Computed values

At the r²SCAN+rVV10 level, Br3Cl in #59 shows a highest zone-centre vibrational wavenumber neglecting the longitudinal-optical shift of 245 1/cm, a dominant Raman peak position (150–450 cm⁻¹ window) of 180 1/cm, a differential Raman cross-section per unit volume of the most intense peak between 150 and 450 cm⁻¹ of 4292.0 10⁻⁹ per cm and steradian, a total Raman efficiency S_tot in the 150–450 cm⁻¹ window without LO lines of 5948.1 10⁻⁹ per cm and steradian and a fraction of the full spectrum's integrated Raman intensity due to the strongest line from 150 to 450 cm⁻¹ of 66 %.